Simulation summary

According to DFT (r2SCAN), La₂O₈Ti₂Zn [P4̄m2] (T/K = 300) has a lattice thermal conductivity of 6.5 W/(m K), an isotopically pure lattice thermal conductivity of 6.5 W/(m K), a lattice thermal conductivity in 100 nm grains of 4.3 W/(m K), a lattice thermal diffusivity of 2.6 mm²/s, an isochoric heat capacity of 2.47 MJ/(m³ K) and a heat capacity weighted anharmonic linewidth percent of frequency of 2.6.